Computed values

| Compound | Space group | Case | Method | Remark | Energy of substitution [eV] |
|---|---|---|---|---|---|
| Hf2Ir2Co2InAl | P-4m2 | Zn substituting for Co, 1 in 8 | PET-OMat-S (machine-learned potential) | - | 0.6 |
| La2Cu4AlSn3 | C222 | indium substitutional on tin (4-fold site), 1-in-9 replacement | DFT-HSE06 | - | 0.3 |
| antiperovskite Rb3AuO | Pm-3m | silver substitutional on gold, 1-in-7 replacement | r²SCAN+D3(BJ)-ATM | doubtful: it includes the strain energy of another functional's geometry | 0.9 |
| NbRu2Pt | P4/mmm | Mo substituting for Nb, 1 in 8 | r²SCAN+rVV10 | - | 1.0 |
| chalcopyrite CuGaS2 | - | antimony substitutional on sulfur, 1-in-16 replacement | AM05 | doubtful: it includes the strain energy of another functional's geometry | 2.3 |
| beta-PbO2 | - | carbon substitutional on oxygen, 1-in-16 replacement | LAK | doubtful: it includes the strain energy of another functional's geometry | 6.8 |
| corundum-type V2O3 | R-3c | iron substitutional on vanadium, 1-in-16 replacement | DFT-r2SCAN | - | 2.7 |
| LiLa2AuO2Se2 | P-4m2 | magnesium substitutional on lithium, 1-in-4 replacement | DFT-r2SCAN | - | 1.6 |